Relaxed structures from a DFT study of Rh on In's site in InAl3P4 (P-43m)

They can include metastable forms and reference structures, such as a clean host or a free molecule. Learned potentials proposed many of the starting structures, and made any amorphous part.

A periodic cell (Al18In5P24Rh), relaxed in r2SCAN:
48
Lattice="-5.5794 -5.5794 5.5794 -5.5794 5.5794 5.5794 -5.5794 0 -11.1589" pbc="T T T"
P -7.046 1.472 -7.024
Al -8.396 -2.853 -5.631
In -5.585 -0.004 -5.568
Al -8.349 2.868 -5.594
P -9.845 -4.323 -4.353
P -12.585 -1.459 -4.15
P -7.083 -1.488 -4.156
P -9.697 1.514 -4.155
Al -11.17 -2.881 -2.882
Al -13.872 0.035 -2.851
Al -11.151 2.907 -2.863
Al -5.601 -2.794 -2.813
Al -8.381 0.011 -2.82
Al -2.769 -0.016 -2.718
P -7.064 -4.136 -1.498
P -9.694 -1.516 -1.527
P -4.177 -1.447 -1.451
P -12.564 1.507 -1.531
P -9.689 4.152 -1.466
P -15.227 -1.243 -1.427
P -7.04 1.444 -1.446
In -11.129 -0.001 -0.077
Al -8.369 -2.805 -0.001
Al -8.366 2.801 0
In -5.602 -0.003 0.064
P -12.556 -1.443 1.443
P -1.5 -1.225 1.415
P -9.697 1.444 1.443
P -9.677 -4.137 1.492
P -7.04 -1.513 1.52
P -4.173 1.504 1.522
P -7.043 4.158 1.461
Al -13.968 -0.02 2.712
Al -11.138 -2.793 2.807
Al -8.355 0.012 2.815
Al -2.861 0.038 2.845
Al -5.571 -2.882 2.877
Al -5.584 2.903 2.852
P -9.656 -1.487 4.148
P -4.148 -1.464 4.141
P -7.039 1.516 4.151
P -6.9 -4.321 4.355
Al -8.342 -2.848 5.625
In -11.148 0 5.559
In -5.576 0.029 5.574
Al -8.383 2.871 5.593
Rh -5.574 5.374 5.569
P -9.689 1.473 7.024

A periodic cell (Al18In5P24Rh, atomic moments summing to 1.3 μB), relaxed in r2SCAN:
48
Lattice="-5.5794 -5.5794 5.5794 -5.5794 5.5794 5.5794 -5.5794 0 -11.1589" pbc="T T T"
P -7.075 1.488 -7.011
Al -8.4 -2.854 -5.6
In -5.613 -0.004 -5.577
Al -8.399 2.871 -5.568
P -9.779 -4.29 -4.198
P -12.604 -1.474 -4.131
P -7.073 -1.491 -4.139
P -9.709 1.484 -4.136
Al -11.169 -2.853 -2.822
Al -8.378 0.001 -2.809
Al -2.797 -0.015 -2.801
Al -5.57 2.781 -2.786
Al -11.146 2.87 -2.832
P -7.028 -4.132 -1.457
P -9.696 -1.492 -1.495
P -4.148 -1.444 -1.468
P -7.039 1.441 -1.455
P -12.589 1.486 -1.505
P -15.347 -1.272 -1.387
P -9.699 4.138 -1.443
Al -8.367 -2.802 -0.002
In -11.144 -0.002 -0.044
In -5.588 -0.004 0.033
Al -8.368 2.785 -0.002
P -1.389 -1.266 1.381
P -7.035 4.141 1.434
P -9.708 -4.132 1.452
P -7.036 -1.491 1.489
P -12.586 -1.44 1.46
P -9.698 1.442 1.451
P -4.15 1.484 1.499
Al -5.568 -2.857 2.816
Al -13.938 -0.014 2.793
Al -8.357 0.001 2.803
Al -2.809 0.023 2.809
Al -11.168 2.781 2.779
Al -5.591 2.871 2.824
P -9.66 -1.493 4.129
P -4.13 -1.479 4.123
P -7.026 1.484 4.13
P -6.964 -4.293 4.199
Rh -5.578 -5.574 5.577
Al -8.337 -2.853 5.596
In -11.118 -0.004 5.567
In -5.576 0.005 5.574
Al -8.334 2.871 5.562
P -9.66 1.487 7.007
Al -8.348 0.022 8.343

A periodic cell (Al18In5P24Rh, charge +2), relaxed in r2SCAN:
48
Lattice="-5.5794 -5.5794 5.5794 -5.5794 5.5794 5.5794 -5.5794 0 -11.1589" pbc="T T T"
Al -8.36 0.072 -8.37
P -7.059 1.488 -7.001
Al -8.367 -2.786 -5.655
In -5.588 -0.008 -5.558
Al -8.387 2.817 -5.514
P -9.834 -4.244 -4.263
P -7.069 -1.493 -4.14
P -9.697 1.438 -4.121
Al -11.222 -2.794 -2.797
Al -2.79 -0.055 -2.788
Al -8.361 -0.024 -2.789
Al -11.091 2.819 -2.818
Al -5.572 2.766 -2.781
P -7.057 -4.142 -1.499
P -9.695 -1.508 -1.494
P -4.159 -1.453 -1.466
P -7.038 1.438 -1.454
P -12.595 1.493 -1.506
P -9.702 4.138 -1.448
In -11.14 -0.008 -0.051
Al -8.368 -2.827 -0.011
In -5.597 -0.007 0.029
Al -8.369 2.777 -0.008
P -1.346 -1.321 1.325
P -12.58 -1.449 1.446
P -9.7 1.437 1.438
P -7.034 4.142 1.429
P -9.681 -4.137 1.479
P -7.044 -1.505 1.473
P -4.149 1.493 1.493
Al -5.524 -2.792 2.778
Al -13.948 -0.056 2.767
Al -8.376 -0.024 2.772
Al -11.17 2.765 2.76
Al -5.653 2.82 2.802
P -9.665 -1.5 4.118
P -4.102 -1.437 4.087
P -7.045 1.439 4.111
P -6.91 -4.244 4.247
In -11.143 -0.013 5.533
Al -8.359 2.814 5.501
Rh -5.587 -5.567 5.578
Al -8.369 -2.788 5.642
In -5.578 0.011 5.57
P -9.687 1.486 6.992
P -7.057 -1.429 7.055
Al -8.381 0.073 8.355
P -9.829 -1.312 9.828

A periodic cell (Al18In5P24Rh, charge -2), relaxed in r2SCAN:
48
Lattice="-5.5794 -5.5794 5.5794 -5.5794 5.5794 5.5794 -5.5794 0 -11.1589" pbc="T T T"
P -7.102 1.498 -7.029
Al -8.431 -2.92 -5.566
In -5.639 0.011 -5.613
Al -8.417 2.941 -5.621
P -9.75 -4.357 -4.175
P -12.572 -1.509 -4.163
P -7.08 -1.481 -4.152
P -9.714 1.531 -4.155
Al -11.129 -2.915 -2.859
Al -11.191 2.93 -2.857
Al -5.587 -2.775 -2.796
Al -13.897 -0.026 -2.828
Al -8.39 0.029 -2.835
Al -2.799 0.03 -2.831
P -9.696 -1.476 -1.51
P -4.136 -1.424 -1.485
P -12.579 1.486 -1.516
P -7.034 1.455 -1.468
P -6.99 -4.116 -1.425
P -9.69 4.144 -1.444
Al -8.361 -2.771 -0.008
In -11.145 0.01 -0.049
In -5.573 0.011 0.029
Al -8.362 2.798 -0.007
P -9.732 -4.116 1.409
P -1.394 -1.192 1.393
P -7.029 4.149 1.422
P -7.022 -1.475 1.491
P -12.585 -1.419 1.468
P -9.691 1.454 1.455
P -4.143 1.488 1.498
Al -5.591 -2.917 2.839
Al -11.137 -2.775 2.777
Al -13.923 0.033 2.814
Al -8.33 0.028 2.817
Al -2.824 -0.024 2.81
Al -5.532 2.933 2.838
P -9.639 -1.487 4.129
P -4.147 -1.515 4.142
P -7.005 1.53 4.137
P -6.973 -4.359 4.159
Al -8.288 -2.92 5.549
Rh -5.571 -5.557 5.57
In -11.078 0.009 5.588
In -5.568 0.004 5.569
Al -8.302 2.939 5.604
P -9.618 1.497 7.009
P -9.748 -1.194 9.749

A periodic cell (Al18In5P24Rh, charge -2, atomic moments summing to 1.3 μB), relaxed in r2SCAN:
48
Lattice="-5.5794 -5.5794 5.5794 -5.5794 5.5794 5.5794 -5.5794 0 -11.1589" pbc="T T T"
P -7.044 1.466 -7.037
Al -8.434 -2.858 -5.566
In -5.588 0.004 -5.589
Al -8.398 2.855 -5.633
P -9.836 -4.27 -4.272
P -12.601 -1.459 -4.136
P -7.06 -1.466 -4.141
P -9.707 1.494 -4.141
Al -11.138 -2.864 -2.868
Al -5.588 -2.775 -2.792
Al -8.381 0.018 -2.812
Al -11.2 2.865 -2.843
Al -2.735 0.04 -2.726
P -7.046 -4.125 -1.471
P -9.702 -1.474 -1.49
P -4.126 -1.447 -1.456
P -12.61 1.478 -1.484
P -7.031 1.456 -1.451
P -9.697 4.136 -1.469
P -15.3 -1.327 -1.426
Al -8.368 -2.781 -0.001
In -11.167 -0.001 -0.042
In -5.569 -0.001 0.031
Al -8.367 2.81 -0.001
P -12.611 -1.444 1.449
P -1.43 -1.318 1.412
P -9.707 1.454 1.446
P -9.693 -4.125 1.468
P -7.032 -1.472 1.485
P -4.127 1.475 1.477
P -7.036 4.142 1.462
Al -14.002 0.039 2.721
Al -11.151 -2.773 2.786
Al -8.355 0.019 2.807
Al -2.789 -0.019 2.786
Al -5.538 2.863 2.835
Al -5.6 -2.865 2.863
P -9.673 -1.469 4.133
P -4.131 -1.464 4.128
P -7.03 1.495 4.137
P -6.903 -4.268 4.269
Al -8.301 -2.855 5.563
In -11.143 0.004 5.578
In -5.576 -0.002 5.574
Al -8.337 2.857 5.629
Rh -5.575 5.438 5.57
P -9.692 1.467 7.034
Al -8.366 -0.018 8.366

A periodic cell (Al18In5P24Rh, charge -4), relaxed in r2SCAN:
48
Lattice="-5.5794 -5.5794 5.5794 -5.5794 5.5794 5.5794 -5.5794 0 -11.1589" pbc="T T T"
Al -8.277 -0.066 -8.444
P -7.038 1.465 -7.05
P -9.672 -1.459 -7.046
Al -8.434 2.851 -5.66
Rh -11.146 -5.568 -5.582
In -11.145 -0.032 -5.578
In -5.578 0.023 -5.598
Al -8.453 -2.859 -5.522
P -9.824 -4.233 -4.231
P -12.466 4.253 -4.242
P -12.619 -1.453 -4.108
P -7.032 -1.442 -4.124
P -9.705 1.481 -4.124
Al -11.115 -2.853 -2.868
Al -5.573 -2.754 -2.765
Al -8.377 0.023 -2.799
Al -11.238 2.846 -2.844
Al -14.017 -0.065 -2.708
Al -2.692 0.074 -2.708
P -9.707 -1.443 -1.455
P -7.023 1.474 -1.452
P -9.698 4.127 -1.47
P -7.036 -4.109 -1.443
P -4.082 -1.446 -1.446
P -12.637 1.458 -1.447
Al -8.36 -2.749 0.012
In -11.184 0.009 -0.005
In -5.537 0.013 0.011
Al -8.361 2.825 0.007
P -9.69 -4.111 1.463
P -12.637 -1.444 1.458
P -7.007 -1.436 1.468
P -9.703 1.472 1.46
P -4.084 1.458 1.459
P -7.021 4.13 1.478
Al -14.026 0.075 2.72
Al -11.149 -2.751 2.779
Al -8.344 0.025 2.809
Al -5.602 -2.855 2.878
Al -5.486 2.843 2.853
P -9.685 -1.443 4.135
P -7.017 1.479 4.138
P -6.896 -4.229 4.239
P -4.244 4.244 4.243
Al -8.266 -2.857 5.535
In -11.14 0.024 5.608
Al -8.282 2.854 5.672
P -9.679 1.466 7.062

A periodic cell (Al18In5P24Rh, charge -3, atomic moments summing to 0.7 μB), relaxed in r2SCAN:
48
Lattice="-5.5794 -5.5794 5.5794 -5.5794 5.5794 5.5794 -5.5794 0 -11.1589" pbc="T T T"
P -6.94 -1.28 -9.796
P -7.074 1.476 -7.048
In -5.611 0.016 -5.612
Al -8.426 2.889 -5.646
Al -8.439 -2.886 -5.55
P -9.787 -4.279 -4.208
P -7.056 -1.46 -4.141
P -9.714 1.505 -4.144
Al -11.123 -2.882 -2.863
Al -11.219 2.884 -2.853
Al -5.581 -2.764 -2.785
Al -13.96 -0.055 -2.773
Al -8.385 0.028 -2.823
Al -2.747 0.06 -2.774
P -9.7 -1.456 -1.487
P -4.109 -1.433 -1.471
P -12.613 1.466 -1.487
P -7.03 1.464 -1.463
P -9.698 4.136 -1.465
P -7.016 -4.114 -1.442
Al -8.364 -2.764 -0.004
In -11.169 0.007 -0.033
In -5.557 0.01 0.015
Al -8.364 2.815 -0.007
P -9.716 -4.115 1.431
P -9.701 1.464 1.448
P -7.029 4.139 1.448
P -7.022 -1.453 1.471
P -12.617 -1.432 1.457
P -4.114 1.466 1.473
Al -5.602 -2.884 2.846
Al -11.149 -2.764 2.772
Al -2.763 -0.056 2.756
Al -8.344 0.029 2.805
Al -13.981 0.06 2.758
Al -5.511 2.883 2.837
P -9.667 -1.464 4.124
P -4.127 -1.489 4.123
P -7.016 1.504 4.13
P -6.939 -4.279 4.19
Al -8.284 -2.886 5.536
Rh -5.573 -5.568 5.569
In -11.115 0.013 5.591
In -5.571 -0.013 5.569
Al -8.301 2.889 5.633
P -7.015 -1.484 7.016
P -9.654 1.472 7.032
P -9.785 -1.282 9.777

A periodic cell (Al18In5P24Rh, charge -1, atomic moments summing to 0.7 μB), relaxed in r2SCAN:
48
Lattice="-5.5794 -5.5794 5.5794 -5.5794 5.5794 5.5794 -5.5794 0 -11.1589" pbc="T T T"
Al -8.425 0.015 -8.306
P -9.728 -1.485 -7.006
P -7.067 1.49 -7.011
Al -8.426 -2.888 -5.581
In -11.149 0.025 -5.583
In -5.609 0.004 -5.575
Al -8.381 2.911 -5.603
P -9.821 -4.339 -4.255
P -12.569 -1.482 -4.156
P -7.085 -1.483 -4.143
P -9.709 1.534 -4.148
Al -11.142 -2.89 -2.858
Al -13.875 0.012 -2.856
Al -5.588 -2.779 -2.801
Al -8.385 0.028 -2.822
Al -2.768 0.017 -2.768
Al -11.173 2.915 -2.833
P -7.027 -4.117 -1.461
P -9.692 -1.488 -1.511
P -4.148 -1.428 -1.467
P -15.262 -1.234 -1.458
P -12.58 1.493 -1.509
P -7.035 1.454 -1.451
P -9.687 4.155 -1.445
In -11.139 0.004 -0.053
Al -8.363 -2.782 0.001
In -5.583 0.005 0.047
Al -8.362 2.805 0.002
P -1.458 -1.221 1.446
P -7.031 4.16 1.439
P -9.699 -4.12 1.46
P -7.027 -1.487 1.508
P -12.577 -1.423 1.465
P -9.692 1.451 1.452
P -4.144 1.492 1.505
Al -11.138 -2.779 2.797
Al -13.958 0.022 2.764
Al -8.339 0.025 2.82
Al -5.553 2.912 2.826
Al -5.579 -2.891 2.858
P -9.638 -1.488 4.14
P -7.014 1.531 4.145
P -6.908 -4.344 4.254
Al -8.295 -2.887 5.581
In -11.109 0.007 5.567
Al -8.34 2.911 5.6
Rh -5.571 5.398 5.572
P -9.654 1.491 7.012

A periodic cell (Al18In5P24Rh, charge -1, atomic moments summing to 1.9 μB), relaxed in r2SCAN:
48
Lattice="-5.5794 -5.5794 5.5794 -5.5794 5.5794 5.5794 -5.5794 0 -11.1589" pbc="T T T"
Al -8.332 -0.007 -8.399
P -7.044 1.472 -7.032
Al -8.408 -2.823 -5.579
In -5.586 0.002 -5.585
Al -8.407 2.827 -5.597
P -9.798 -4.212 -4.223
P -7.047 -1.466 -4.133
P -9.703 1.459 -4.125
Al -11.154 -2.825 -2.833
Al -5.581 -2.787 -2.792
Al -8.371 -0.002 -2.796
Al -2.749 0.018 -2.753
Al -11.175 2.828 -2.831
P -7.042 -4.131 -1.469
P -9.703 -1.472 -1.473
P -4.12 -1.453 -1.457
P -12.619 1.473 -1.477
P -7.033 1.451 -1.452
P -9.702 4.128 -1.465
Al -8.367 -2.794 -0.003
In -11.168 0 -0.029
In -5.566 0.001 0.018
Rh -0.001 0 -0.003
Al -8.368 2.8 -0.002
P -1.367 -1.357 1.364
P -9.705 1.45 1.446
P -9.693 -4.13 1.464
P -12.615 -1.45 1.45
P -7.031 -1.47 1.465
P -4.119 1.473 1.472
P -7.031 4.132 1.457
Al -13.986 0.018 2.745
Al -11.156 -2.787 2.786
Al -5.582 -2.826 2.826
Al -8.364 -0.001 2.789
Al -5.563 2.828 2.825
P -9.685 -1.47 4.124
P -4.11 -1.454 4.107
P -7.032 1.458 4.122
P -6.94 -4.211 4.216
Al -8.327 -2.822 5.575
In -11.144 0.002 5.575
In -5.574 -0.007 5.575
Al -8.329 2.826 5.592
P -7.044 -1.449 7.043
P -9.691 1.472 7.028
Al -8.404 -0.007 8.394
P -9.792 -1.357 9.791

A periodic cell (Al18In5P24Rh, charge +1, atomic moments summing to 0.6 μB), relaxed in r2SCAN:
48
Lattice="-5.5794 -5.5794 5.5794 -5.5794 5.5794 5.5794 -5.5794 0 -11.1589" pbc="T T T"
P -7.046 1.476 -7.014
Al -8.379 -2.813 -5.641
In -5.58 -0.007 -5.562
Al -8.36 2.838 -5.555
P -9.829 -4.269 -4.295
P -7.072 -1.487 -4.148
P -12.609 -1.443 -4.124
P -9.691 1.478 -4.137
Al -11.191 -2.829 -2.831
Al -8.368 -0.006 -2.803
Al -2.783 -0.036 -2.752
Al -5.564 2.778 -2.772
Al -11.12 2.857 -2.838
P -7.058 -4.136 -1.495
P -9.69 -1.507 -1.503
P -4.166 -1.452 -1.455
P -12.58 1.496 -1.512
P -9.694 4.143 -1.459
P -15.309 -1.289 -1.38
P -7.04 1.444 -1.449
In -11.133 -0.004 -0.057
Al -8.367 -2.816 -0.002
In -5.6 -0.003 0.045
Al -8.367 2.791 -0.002
P -12.568 -1.448 1.448
P -1.424 -1.281 1.375
P -9.698 1.444 1.443
P -9.679 -4.136 1.488
P -7.042 -1.504 1.497
P -4.16 1.494 1.508
P -7.038 4.15 1.451
Al -13.953 -0.037 2.745
Al -5.547 -2.832 2.824
Al -8.368 -0.005 2.796
Al -2.815 0.052 2.814
Al -11.174 2.778 2.765
Al -5.618 2.857 2.83
P -9.663 -1.488 4.138
P -4.126 -1.448 4.115
P -7.042 1.475 4.134
P -6.918 -4.265 4.295
Al -8.36 -2.811 5.638
In -11.149 -0.005 5.551
In -5.575 0.021 5.576
Al -8.371 2.839 5.55
Rh -5.578 5.51 5.573
P -9.688 1.477 7.012
Al -8.339 0.051 8.339

A periodic cell (Al36In11P48Rh, atomic moments summing to 1.3 μB), relaxed in r2SCAN:
96
Lattice="5.5794 11.1589 5.5794 5.5794 5.5794 -11.1589 -5.5794 11.1589 -5.5794" pbc="T T T"
P 1.368 18.013 -15.358
Al 0.012 14.023 -13.982
P 1.464 15.289 -12.593
In 0.006 11.181 -11.174
Al 2.796 13.946 -11.15
In 0.004 16.754 -11.152
Al 2.793 19.537 -11.163
P 4.133 9.684 -9.711
P 1.467 12.614 -9.692
P -1.448 15.284 -9.705
P 4.123 15.292 -9.701
P 1.465 18.209 -9.697
P 4.128 20.881 -9.711
Al 2.786 5.613 -8.372
Al 5.575 8.306 -8.406
Al -0.013 8.386 -8.365
Al 2.797 11.14 -8.369
Al -2.794 11.186 -8.372
Al 0.01 13.958 -8.364
Al 5.577 13.952 -8.373
Al 2.788 16.744 -8.363
Al 5.583 19.542 -8.372
Al 2.795 22.337 -8.378
P 7.031 9.678 -7.066
P 4.131 23.816 -7.072
P 4.115 7.046 -7.023
P 1.453 9.704 -7.027
P -1.448 12.623 -7.044
P 4.119 12.621 -7.043
P 1.452 15.3 -7.018
P 7.019 15.299 -7.042
P 9.776 18.04 -6.954
P 4.112 18.219 -7.041
P 7.057 20.846 -7.025
P 1.454 20.883 -7.039
Al 2.794 2.806 -5.591
In -0.013 5.6 -5.573
Al -2.82 8.441 -5.571
Al 2.794 8.38 -5.568
In 0.006 11.175 -5.576
In 5.604 11.177 -5.598
Al -2.834 13.88 -5.582
Al 2.791 13.957 -5.576
Al 8.411 14.034 -5.589
In -0.02 16.752 -5.556
In 5.571 16.76 -5.585
Al 2.778 19.544 -5.577
Al 8.4 19.475 -5.577
P 9.79 15.467 -4.192
P 1.467 7.035 -4.111
P -1.435 9.71 -4.116
P 4.142 9.723 -4.128
P 1.461 12.629 -4.115
P 7.072 12.662 -4.14
P -1.49 15.254 -4.129
P 4.12 15.303 -4.126
P 1.44 18.235 -4.091
P 7.018 18.211 -4.116
P 4.115 20.881 -4.128
Al 2.789 5.56 -2.781
Al 0.007 8.367 -2.784
Al 5.583 8.378 -2.788
Al -2.788 11.141 -2.787
Al 2.796 11.166 -2.791
Al -0.005 13.957 -2.787
Al 5.582 13.966 -2.801
Al 2.782 16.757 -2.785
Al -0.008 19.608 -2.754
P -1.459 7.037 -1.459
P 4.116 7.041 -1.461
P 1.458 9.712 -1.458
P -1.465 12.625 -1.465
P 4.118 12.639 -1.468
P 1.449 15.301 -1.452
P 7.033 15.301 -1.465
P -1.46 18.227 -1.461
P 1.448 4.102 -1.447
P 4.09 18.233 -1.448
P 1.388 21.031 -1.375
In 0 5.575 -0.001
Al 2.785 8.372 -0.003
In 0 11.169 -0.001
In 5.573 11.18 -0.008
Al 2.787 13.962 0.003
In 0 16.774 0
P 4.117 9.717 1.438
P 7.043 12.629 1.44
P 1.458 7.036 1.458
P 1.462 12.626 1.462
P 4.135 15.263 1.479
P 1.46 18.223 1.459
Al 2.79 5.581 2.791
Al 2.792 11.155 2.79
Al 5.582 13.891 2.823
Al 2.788 16.738 2.787
Rh 5.579 11.159 5.572

A periodic cell (Al36In11P48Rh, charge +2), relaxed in r2SCAN:
96
Lattice="5.5794 11.1589 5.5794 5.5794 5.5794 -11.1589 -5.5794 11.1589 -5.5794" pbc="T T T"
Rh 0.004 16.731 -16.726
P 1.318 18.081 -15.416
Al 0.055 13.975 -13.96
Al 2.78 16.706 -13.956
Al 2.808 11.151 -13.926
P 4.119 12.639 -12.616
P 1.453 15.301 -12.596
P 4.1 18.201 -12.635
P 4.111 23.76 -12.622
In 0.002 11.182 -11.151
In 5.579 11.199 -11.155
In 5.583 16.754 -11.152
Al 2.783 19.523 -11.159
In 5.577 22.318 -11.157
Al 2.803 8.37 -11.087
Al 2.798 13.964 -11.146
In 0.003 16.763 -11.141
P 4.125 9.743 -9.698
P 1.455 12.636 -9.696
P 7.039 12.638 -9.696
P -1.452 15.301 -9.702
P 4.125 15.305 -9.697
P 1.458 18.209 -9.689
P 7.065 18.206 -9.669
P 4.133 20.855 -9.709
P 7.043 23.758 -9.691
Al 2.794 5.651 -8.376
Al 5.522 8.371 -8.38
Al 8.349 11.148 -8.386
Al -2.801 11.232 -8.362
Al 2.78 11.184 -8.354
Al 0.011 13.983 -8.365
Al 5.568 13.96 -8.372
Al 8.382 16.704 -8.351
Al 2.787 16.753 -8.357
Al 5.582 19.528 -8.353
Al 2.806 22.324 -8.385
Al -0.023 8.405 -8.343
P 7.029 9.675 -7.064
P 4.135 23.807 -7.069
P 4.117 7.053 -7.016
P 1.454 9.721 -7.028
P -1.442 12.634 -7.038
P 4.119 12.638 -7.029
P 1.452 15.313 -7.011
P 7.016 15.304 -7.029
P 4.105 18.221 -7.021
P 7.062 20.836 -7.01
P 1.459 20.892 -7.04
P 9.852 18.068 -6.884
Al 2.812 2.825 -5.599
In 0.004 5.603 -5.574
Al 2.791 8.403 -5.564
In 0.014 11.184 -5.574
In 5.593 11.178 -5.601
Al -2.806 13.951 -5.633
Al 2.788 13.972 -5.568
Al 8.375 13.971 -5.634
In -0.025 16.758 -5.562
In 5.558 16.764 -5.577
Al 2.765 19.553 -5.571
Al -2.806 8.397 -5.52
P 9.816 15.418 -4.243
P 1.459 7.056 -4.121
P -1.44 9.722 -4.124
P 4.144 9.733 -4.125
P 1.466 12.629 -4.118
P 7.07 12.649 -4.135
P -1.487 15.255 -4.127
P 4.115 15.314 -4.116
P 1.44 18.23 -4.084
P 7.004 18.218 -4.108
P 4.087 20.89 -4.101
Al 0.068 2.791 -2.774
Al 2.801 5.604 -2.796
Al 0.009 8.384 -2.778
Al 5.586 8.392 -2.788
Al 2.798 11.173 -2.789
Al -0.004 13.944 -2.793
Al 5.583 13.973 -2.81
Al 2.769 16.746 -2.768
Al -0.061 19.551 -2.777
P 1.457 4.164 -1.452
P 4.125 7.058 -1.457
P 1.458 9.725 -1.452
P 4.133 12.641 -1.471
P 7.054 15.309 -1.487
P 1.447 15.276 -1.441
P 4.085 18.228 -1.44
P 1.328 21.001 -1.336
Al 2.783 8.381 -0.007
In 5.577 11.183 -0.018
Al 2.802 13.947 0.007
P 4.125 9.725 1.441
P 7.045 12.638 1.427
P 4.145 15.257 1.486

A periodic cell (Al36In11P48Rh, charge -2, atomic moments summing to 1.3 μB), relaxed in r2SCAN:
96
Lattice="5.5794 11.1589 5.5794 5.5794 5.5794 -11.1589 -5.5794 11.1589 -5.5794" pbc="T T T"
P 1.308 18.044 -15.427
Al 2.804 22.318 -13.932
P 1.449 15.284 -12.63
P 4.12 23.809 -12.615
Al 2.781 13.954 -11.176
In -0.002 16.748 -11.183
In 5.577 16.763 -11.159
Al 2.788 19.535 -11.175
In 5.576 22.354 -11.159
P 4.123 9.688 -9.707
P 1.461 12.613 -9.709
P 7.039 12.609 -9.697
P -1.448 15.285 -9.713
P 4.125 15.281 -9.712
P 1.46 18.2 -9.703
P 7.055 18.186 -9.678
P 4.129 20.862 -9.711
Al 5.603 8.287 -8.442
Al 2.792 11.14 -8.38
Al -0.003 13.941 -8.37
Al 5.59 13.956 -8.364
Al 2.791 16.734 -8.371
Al 5.595 19.535 -8.369
Al 2.792 22.318 -8.368
Al 8.351 22.316 -8.385
Al 5.53 25.179 -8.43
Al 8.437 16.767 -8.294
P 7.021 9.683 -7.063
P -1.463 12.62 -7.05
P 4.122 23.79 -7.053
P 4.106 7.04 -7.045
P 1.446 9.705 -7.029
P 4.119 12.614 -7.044
P 1.449 15.286 -7.033
P 7.042 15.282 -7.031
P 4.121 18.198 -7.045
P 7.062 20.845 -7.029
P 1.451 20.861 -7.031
P 9.836 18.048 -6.882
Al 2.787 8.36 -5.583
In -0.02 11.169 -5.581
In 5.599 11.161 -5.59
Al -2.861 13.863 -5.551
Al 2.79 13.948 -5.58
In -0.011 16.739 -5.558
In 5.594 16.744 -5.579
Al 2.795 19.526 -5.573
Al 8.43 19.451 -5.606
In 5.589 22.317 -5.611
Al 8.418 14.017 -5.532
P 9.733 15.421 -4.168
P 1.452 7.031 -4.115
P -1.464 9.704 -4.128
P 4.125 9.707 -4.132
P 1.456 12.621 -4.116
P 7.046 12.623 -4.122
P -1.485 15.262 -4.136
P 4.126 15.28 -4.125
P 1.456 18.2 -4.111
P 7.038 18.195 -4.115
P 4.146 20.863 -4.145
Al -2.86 11.188 -2.864
Al 2.781 5.559 -2.784
Al -0.013 8.374 -2.795
Al 5.576 8.368 -2.788
Al 2.787 11.154 -2.786
Al 5.583 13.945 -2.78
Al -0.017 13.955 -2.789
Al 2.789 16.736 -2.784
Al 8.369 16.709 -2.8
Al 5.578 19.518 -2.799
Al 2.785 22.286 -2.784
Al 0.047 19.593 -2.736
P 1.454 4.104 -1.454
P -1.463 7.029 -1.464
P 4.114 7.035 -1.457
P -1.483 12.611 -1.481
P 4.112 12.617 -1.453
P 4.113 18.199 -1.454
P 1.45 9.701 -1.449
P 1.447 15.282 -1.446
P 7.017 15.279 -1.432
P 1.442 20.97 -1.427
In 0 5.562 -0.001
Al 2.796 8.377 0.017
In 5.578 11.164 0.022
Al 8.358 13.937 0.004
Al 2.787 13.953 0.02
In 5.553 16.728 0.016
Al 2.745 19.586 -0.043
Rh 0.01 22.173 -0.015
P 4.128 9.702 1.471
P 7.044 12.613 1.467
P 4.129 15.259 1.49
P 1.453 18.225 1.454
Al 5.549 13.862 2.865

A periodic cell (Al36In11P48Rh, charge -1, atomic moments summing to 1.9 μB), relaxed in r2SCAN:
96
Lattice="5.5794 11.1589 5.5794 5.5794 5.5794 -11.1589 -5.5794 11.1589 -5.5794" pbc="T T T"
P 1.453 15.284 -12.62
Al 2.784 13.953 -11.165
In 0.001 16.748 -11.173
Al 2.791 19.531 -11.166
P 4.126 9.702 -9.705
P 1.457 12.618 -9.7
P -1.451 15.287 -9.711
P 4.127 15.284 -9.707
P 1.462 18.199 -9.699
P 4.129 20.862 -9.706
P 7.039 23.779 -9.698
Al 5.593 8.326 -8.415
Al 2.79 11.15 -8.372
Al -0.007 13.947 -8.366
Al 5.589 13.956 -8.365
Al 2.79 16.734 -8.367
Al 5.59 19.531 -8.366
Al 2.794 22.319 -8.369
Al 5.564 25.149 -8.412
P 7.028 9.687 -7.052
P 4.126 23.79 -7.051
P 4.117 7.042 -7.047
P 1.447 9.707 -7.031
P -1.469 12.62 -7.041
P 4.12 12.62 -7.042
P 1.448 15.288 -7.028
P 7.042 15.285 -7.031
P 4.117 18.202 -7.038
P 7.05 20.848 -7.02
P 1.456 20.866 -7.031
Al 2.791 8.368 -5.586
Rh -5.579 11.157 -5.578
In -0.014 11.17 -5.578
In 5.596 11.168 -5.59
Al -2.836 13.905 -5.565
Al 2.791 13.951 -5.577
Al 8.414 13.991 -5.563
In -0.01 16.747 -5.563
In 5.59 16.747 -5.582
Al 2.788 19.53 -5.568
Al 8.414 19.484 -5.589
In 5.574 22.32 -5.583
P -4.217 12.52 -4.217
P 9.797 15.377 -4.217
P 1.458 7.038 -4.122
P -1.462 9.706 -4.127
P 4.131 9.708 -4.132
P 1.46 12.62 -4.116
P 7.054 12.628 -4.127
P -1.473 15.268 -4.131
P 4.128 15.287 -4.125
P 1.451 18.207 -4.104
P 7.041 18.196 -4.119
P 4.112 20.871 -4.111
Al 2.786 5.571 -2.788
Al -0.007 8.373 -2.795
Al 5.581 8.372 -2.788
Al -2.832 11.172 -2.832
Al 2.792 11.154 -2.789
Al -0.009 13.952 -2.788
Al 5.589 13.951 -2.79
Al -2.784 16.731 -2.783
Al 2.79 16.74 -2.785
Al 8.41 16.722 -2.832
Al 5.577 19.525 -2.793
Al 0.016 19.572 -2.745
Al 2.745 22.302 -2.75
P 1.455 4.121 -1.454
P -1.463 7.036 -1.463
P 4.117 7.041 -1.459
P 1.452 9.704 -1.453
P -1.473 12.614 -1.473
P 4.12 12.622 -1.461
P 1.453 15.282 -1.45
P 7.047 15.291 -1.466
P -1.461 18.205 -1.462
P 4.106 18.211 -1.453
P 1.362 20.957 -1.36
In 0 5.579 -0.001
Al 2.792 8.376 0.009
In 0.001 11.177 0.001
In 5.578 11.167 0.011
Al 8.366 13.946 -0.002
Al 2.792 13.951 0.011
In 5.575 16.741 -0.005
In -0.001 16.757 -0.001
Al 2.746 19.569 -0.013
P 1.461 7.034 1.462
P 4.127 9.705 1.461
P 1.473 12.613 1.474
P 7.04 12.619 1.461
P 4.138 15.268 1.47
Al 2.835 11.172 2.835
Al 5.569 13.904 2.835
Al 2.785 16.729 2.785
P 4.22 12.519 4.221
